Calculated properties

polar orthorhombic HfO$_{2}$ (Pca2$_{1}$), C$_{O}$, charge +3, spin 1/2, on the O site with 4 Hf at a mean 2.18 Å, about C1 symmetry, nucleus: O with 1 C at 1.39 Å and 3 Hf at 2.15 to 2.44 Å, 1.39 Å from the atom with the most spin / HSE06 (remark: the electron may be partly the host's own) / a$_{iso}$(¹⁷O): -10.6 MHz / axial component of the ¹⁷O hyperfine tensor, (A∥ − A$_{iso}$)/2: -16.0 MHz / oxygen-17 quadrupole coupling constant (QCC): -6.75 MHz / asymmetry parameter η: 0.43 / Voronoi spin population of the atom: 0.093 electrons / integrated s spin density inside the atomic PAW sphere: 0.002 electrons
beta-Si3N4 (P63/m), C on Si's site next to interstitial H, net spin 1 μB at charge 0 and 0 μB at charge -1, in a metastable form at charge -1 / HSE06 (remark: one charge is never the lowest (negative U); it has rearranged away from the named sites; such energies were too low in their lab check) / E$_{em}$^vert (e⁻ capture, initial q = 0): 0.59 eV / vertical absorption energy for exciting an electron from the defect at charge -1 to the conduction band: 3.24 eV / E$_{em}$ for hole capture at q = -1 (vertical, if radiative): 2.53 eV / vertical excitation energy from the VBM to the defect level, initial charge state 0: 5.18 eV